We ran ωB97M-V/SMD//B3LYP-D4 with 12 explicit outer waters on the aqueous equilibrium [Ag(H2O)4]⁺ ⇌ [Ag(OH)(H2O)] + 2 H2O + H⁺ (remark: this method missed its lab check; the method's mean absolute error on like measurements is 1.6 log units) and found that its pKa at 25 °C is 13.3 and its standard Gibbs energy of reaction at 25 °C is 76.2 kJ/mol.

We ran DFT (r2SCAN) on interstitial C near the interfaces of SiO$_{2}$ on 4H-SiC(0001) and (000-1) (1.0 Å into the amorphous SiO2 from interface 1, the Si face, (0001), of 4H-SiC against SiO2, bonded to 1 H + 1 O + 1 Si at charge +2, bonded to 1 O + 3 Si at charge -2) (remark: one site in one model; one charge is only metastable; includes a wider rearrangement of the stack; the same calculation in HSE06 missed its lab check) and found that its transition level above valence band of 4H-SiC (-1/-2) is 3.26 eV.

When the reaction MoNI2* → MoNI* + I* on Mo/N-terminated β-Mo2N(001) is calculated with rev-vdW-DF2 (remark: this method missed its lab check; the saddle has no imaginary mode on a rigid slab), the activation barrier from the adsorbed reactant is 0.01 eV.

When the Au$_\text{Ge}$ defect in diamond-cubic germanium (spin-polarized, total moment 0 μB at charge state +1 and 1 μB at charge state 0) is calculated with HISS + one-dimensional multiphonon theory with HSE06 coupling (remark: the spin is unsure; from an extrapolated curve; such values missed their lab check badly, and real capture can be far faster), the direct multiphonon capture cross-section at 300 K (hole capture at charge 0) is 2.7e-14 cm².

We ran RPBE on rescaled r2SCAN geometries on an excess hydrogen atom in a-Ti$_{35}$Si$_{22}$N$_{43}$ (in one cell, at the most stable site, with nearby atoms Ti 1.89, Ti 1.89, N 2.61 Å away, without zero-point energy) (remark: not checked against measurements; a learned potential made the glass) and found that its solution energy at the most stable site (per atom, from H2 gas) is -0.14 eV.

When the Cu$_\text{Zr}$ defect in monoclinic zirconium dioxide (#14) (defect charge +2, electron spin 3/2, point symmetry ~C1) is calculated with hybrid DFT (HSE06) (remark: a lower, rearranged state exists; the ground state is unsure), the net spin on all the Cu atoms is 0.01 electrons, the net spin on all the O atoms is 3.10 electrons and the net spin on all the Zr atoms is -0.10 electrons.

We ran B2GP-PLYP-D3(BJ)//ωB97X-D3(BJ) on the gas-phase ion-pair formation e⁻ + CuCp(OH2) → CuCp⁻ + H2O⁺ + e⁻ (remark: not checked against measurements; a structure keeps a stray imaginary mode) and found that its thermochemical threshold energy at 0 K is 12.56 eV.

When an O atom (neighbours Ga at 1.84 Å (which has 4 O), In at 2.07 Å (5 O), In at 2.17 Å (5 O)) in amorphous InGaZnO$_{4}$ quenched at 270 K/ps (defect-free, melt-quenched sample 1, broadened by 1 eV, energy scale aligned to the experimental peak of ZnO) is calculated with r2SCAN with half a core hole (remark: such values missed their lab check; a learned potential made the glass), the peak energy of the O K-edge absorption (5th of 5 peaks) is 543.9 eV.

We ran ωB97M-V/SMD//B3LYP-D4 on the reaction SiHF$_{2}$-SiH$_{3}$ + OH⁻ (Si-Si cleavage, aqueous, Si cluster model) (3 added explicit waters, c(etchant) = 1 mol/L, along the associative path) (remark: this method missed its lab check; no saddle was found, so a constrained structure stands in for it) and found that its electronic energy of the first transition state relative to the separated reactants (Si-O forms and H transfer) is -22.4 kJ/mol.

When SiCl$_{4}$ on GaN(0001) with F:top-Ga = 3:4 (coverage 0.95 per nm², reacted: split into SiCl3 (on F) and Cl (on Ga), 1 Si-Cl bond opened) is calculated with ωB97M-V//r2SCAN+rVV10 (remark: not checked against measurements; the slab has an unscreened polarization field; other products may be lower), the reactive adsorption energy from the gas (negative if exothermic) is -1.85 eV.

When scission of SiH$_{3}$F* into SiH$_{3}$* and F* on Si-terminated MnP-type RhSi(011) (cell axes ordered b < a < c) is calculated with RPBE//rev-vdW-DF2 (remark: not checked against measurements), the reaction energy (each species adsorbed separately) is -0.89 eV.

When the aqueous half-reaction [Mn(NH3)3(H2O)3]³⁺ + e⁻ ⇌ [Mn(NH3)3(H2O)3]²⁺ is calculated with LC-ωPBE-D3(BJ)/SMD//B3LYP-D4 with no outer waters and a literature proton hydration energy (remark: the same calculation in ωB97M-V/SMD missed its lab check; the method's mean absolute error on like measurements is 0.44 V), the standard reduction potential vs SHE is 1.33 V.

When tetragonal intermetallic LaCu$_{2}$Sn$_{2}$ (#129) (r2SCAN-relaxed structure) is calculated with PBEsol + Boltzmann transport with a constant mean free path (remark: not checked against measurements), the transverse orbital magnetoresistance Δρ/ρ (averaged over three axes, with field times mean free path at 100 T nm) is 4.4 %, the transverse orbital magnetoresistance Δρ/ρ (averaged over three axes, with field times mean free path at 1000 T nm) is 76 %, the longitudinal orbital magnetoresistance Δρ/ρ (averaged over three axes, with field times mean free path at 100 T nm) is 2.3 % and the longitudinal orbital magnetoresistance Δρ/ρ (averaged over three axes, with field times mean free path at 1000 T nm) is 30 %.

When an added Cu atom in a-WO$_{3}$ (cell average, taking the minimum-energy configuration from each cell) is calculated with DFT (r2SCAN) (remark: not checked against measurements; a learned potential made the glass), the transition level above valence band (+2/+1) is 1.87 eV.

We ran scalar-relativistic MP2 on an isolated system of one neutral gallium atom and one neutral yttrium atom (collision: head-on, energy: CM frame, electronic state: lowest found) (remark: not checked against measurements) and found that its distance of closest approach (at 1 eV) is 2.108 Å, its distance of closest approach (at 3 eV) is 1.930 Å, its distance of closest approach (at 10 eV) is 1.647 Å, its distance of closest approach (at 30 eV) is 1.373 Å, its distance of closest approach (at 100 eV) is 1.078 Å and its distance of closest approach (at 300 eV) is 0.829 Å.

We ran RPBE on rescaled rev-vdW-DF2 geometries on Mg substituting for one Ir atom at a depth of 3.5 Å in Si-terminated IrSi(011) (indices refer to a cell with b < a < c) (remark: the same calculation in rev-vdW-DF2 missed its lab check on pure metals) and found that its substitution energy (Mg taken from solid Mg, Ir returned to solid Ir) is 0.63 eV.

We ran LDA on r2SCAN+rVV10 geometries on a free-standing (001) slab of polar orthorhombic (Pca21) Hf$_{0.5}$Zr$_{0.5}$O$_{2}$ with 6 cation layers (polar axis c, Hf and Zr in alternate planes, 1×2 cell, with 2 × (OH⁻ added on the positive face and H⁺ added on the negative face), doped with 2 Gd for Hf and 1 O vacancy per 53 Å² cell, dopants in the outermost cation layer at the polarization's negative face) (remark: not checked against measurements) and found that its solution energy (taking up bixbyite Gd2O3 and giving off monoclinic HfO2) is -0.524 eV per Gd.

We ran RPBE ΔSCF on r2SCAN+rVV10 geometries on a C atom (in C5H5Ru; bonded to H, 2 C and Ru; one of 5 alike) of the adsorbed product of the step RuCp2 → Ru(C5H5)* + C5H5* on adsorbate-free Ru(0001) (coverage 0.99 × 10¹⁴ cm⁻²) (remark: its lab check passed, but had no case like this; the product may have lower forms) and found that its core-level C 1s binding energy (from the Fermi level, calibrated to one measured line) is 284.51 eV.

We ran r2SCAN+rVV10 on zinc blende GaN with Hf on 6.25% of the cation sites and compensating vacancies on 2.08% of the cation sites (stress-free, one quasi-random Ga44Hf3N48 cell) (remark: the same calculation in HSE06 missed its lab check) and found that its computed band gap (counting any defect levels) is 1.43 eV.

We ran transition-state theory with Eckart tunneling on PBE0-D3(BJ)//ωB97X-D3(BJ) on the gas-phase addition VOCl3 + BH3 → VH(BH2O)Cl3 (remark: not checked against measurements; one step's saddle wasn't found in DFT; overstated, as the saddle lies below the reactants; may be far slower at low pressure) and found that its log10 of the rate constant in cm³ molecule⁻¹ s⁻¹ (100 °C, high-pressure limit) is -12.1, its log10 of the rate constant in cm³ molecule⁻¹ s⁻¹ (200 °C, high-pressure limit) is -12.3, its log10 of the rate constant in cm³ molecule⁻¹ s⁻¹ (300 °C, high-pressure limit) is -12.5 and its log10 of the rate constant in cm³ molecule⁻¹ s⁻¹ (400 °C, high-pressure limit) is -12.5.

We ran r2SCAN+rVV10 on B1-phase AlN with Ca occupying 33.3% and Ta occupying 16.7% of cation sites (fully relaxed, single Al$_{24}$Ca$_{16}$Ta$_{8}$N$_{48}$ SQS) (remark: not checked against measurements) and found that its lattice constant a is 4.483 Å.

We ran r2SCAN+rVV10 on an unsupported (100) nanosheet of 6 cation layers taken from the θ polymorph of Al$_{2}$O$_{3}$ (C2/m) (indexed using lattice parameters 11.8, 2.9 and 5.6 Å, 2×1 simulation cell, 3 HF per 33 Å² added to each of the two surfaces) (remark: not checked against measurements) and found that its mean Bader charge of O bound to 3 cations (at the surface) is -1.65 e, its mean bond length of H2O bound to 1 cation (at the surface) is 1.88 Å and its mean Bader charge of H2O bound to 1 cation (at the surface) is 0.00 e.

We ran ωB97M-V//ωB97X-D3(BJ) on the gas-phase dissociative ionization e⁻ + HfCp(NMe2)3 → HfCp(NMe2)2⁺ + NMe2 + 2 e⁻ (remark: not checked against measurements) and found that its thermochemical threshold energy at 0 K is 9.14 eV.

When an isolated system of one neutral titanium atom and one neutral bromine atom (lowest electronic state found, classical scattering, repulsive part of the potential, vs. center-of-mass energy) is calculated with scalar-relativistic LDA (remark: not checked against measurements), the momentum-transfer cross section (at 100 eV) is 3.96 Å², the momentum-transfer cross section (at 300 eV) is 2.40 Å², the momentum-transfer cross section (at 1000 eV) is 1.20 Å² and the momentum-transfer cross section (at 3000 eV) is 0.593 Å².

We ran PBE0-D3(BJ)//ωB97X-D3(BJ) on dissociative electron ionisation of an isolated Mg(NCO)$_{2}$ molecule into Mg(NCO)⁺, neutral NCO and 2 outgoing electrons (remark: not checked against measurements) and found that its thermochemical threshold energy at 0 K is 12.48 eV.

We ran r2SCAN-D4//ωB97X-D3(BJ) on the Cl⁻ + CoCl(AsH$_{3}$)⁺ ion-pair channel of gas-phase CoCl$_{2}$(AsH$_{3}$) under electron impact (remark: not checked against measurements) and found that its thermochemical threshold energy at 0 K is 7.73 eV.

We ran HSE06 on r2SCAN geometries on a Zn atom (bonded to 3 O; 2.96 Å from the defect) at interstitial H (charge -1; as a hydroxyl; nearest metals Ga at 2.4 Å, Zn at 2.5 Å, Zn at 2.5 Å, Zn at 2.6 Å and Zn at 3.0 Å) in amorphous GaZnO_x (Ga/Zn = 1/5) (remark: such values missed their lab check; a learned potential made the glass; it may ionize in a larger cell; metals trap two of the electrons, and in HSE06 such forms are almost never as stable as charge +1; includes a lasting rearrangement of the glass) and found that its quadrupole coupling C_Q of ⁶⁷Zn is 55.0 MHz.

We ran LAK on r2SCAN geometries on an O atom (bonded to 4 Zn; 3.21 Å from the defect) at interstitial H (charge -1; as a hydroxyl; nearest metals Zn at 2.5 Å, Zn at 2.7 Å, Zn at 2.8 Å, Ga at 2.9 Å and Ga at 3.0 Å) in amorphous Ga-Zn oxide (Ga:Zn = 1:2) (remark: such values missed their lab check; a learned potential made the glass; it may ionize in a larger cell; metals trap two of the electrons, and in HSE06 such forms are almost never as stable as charge +1) and found that its quadrupole coupling C_Q of ¹⁷O is 2.74 MHz.

We ran r2SCAN ΔSCF on r2SCAN+rVV10 geometries on an O atom (in a molecule with no bond to the surface; bonded to H and C; donating an H bond to O) of intact adsorbed HCOOH on OH-terminated α-cristobalite SiO$_{2}$(101) bearing 4.9 single Si–OH groups per square nanometer (coverage 0.61 × 10¹⁴ cm⁻²) (remark: not checked against measurements) and found that its core-level O 1s binding-energy shift (relative to O bonded to H and C in gaseous HCOOH) is -0.81 eV, its initial-state part of the O 1s shift (relative to O bonded to H and C in gaseous HCOOH) is 0.29 eV and its final-state (screening) part of the O 1s shift (relative to O bonded to H and C in gaseous HCOOH) is -1.10 eV.

We ran r2SCAN+rVV10 on C impurity at the coincidence-matched Ir(111)/bilayer-graphene heterointerface (one solute per 0.83 nm² of interface, 13:16 surface-cell match, rotation angle 13.9°, graphene under -0.5% and -0.5% in-plane strain) (remark: the same calculation in r2SCAN missed its lab check; an idealized interface, with no sites tried inside the graphene; may not be fully relaxed) and found that its Rice-Wang change in the work of separation per solute atom (negative if embrittling) (solute on the graphene fracture surface) is 6.18 eV and its change in the work of separation per area (solute on the graphene fracture surface) is 1.20 J/m².

When W(CH$_{3}$)$_{6}$/W(110) is calculated with detailed balance with unit sticking on r2SCAN+rVV10//rev-vdW-DF2 (remark: the same calculation in rev-vdW-DF2 missed its lab check on binding energies), the log10 of the desorption rate constant in s⁻¹ (200 °C) is 5.2, the log10 of the desorption rate constant in s⁻¹ (300 °C) is 7.1 and the log10 of the desorption rate constant in s⁻¹ (400 °C) is 8.4.

We ran DFT (r2SCAN) on a Nb$_\text{Hf}$-V$_\text{O}$ pair in baddeleyite-type hafnia (O sublattice position coordinated by 4 Hf atoms, mean separation 2.20 Å, total spin magnetization 1 μB (charge state 0), 2 μB (charge state -1)) (remark: this method missed its lab check) and found that its transition level above valence band (0/-1) is 3.85 eV and its transition level below conduction band (0/-1) is 0.73 eV.